Computed values

1. an O vacancy near the interface of amorphous HfO2 on amorphous In2O3, 6.5 Å into the amorphous In2O3 from interface 1: HISS (remark: one site in one model; one charge is only metastable; the glass itself may hold the carrier; a lower structure may be missing; the same calculation in HSE06 missed its lab check) trap energy ET − EV for the +2/+1 transition, with respect to the a-In2O3 valence band 3.31 eV, trap energy ET − EV for the +2/0 transition, with respect to the a-In2O3 valence band 3.21 eV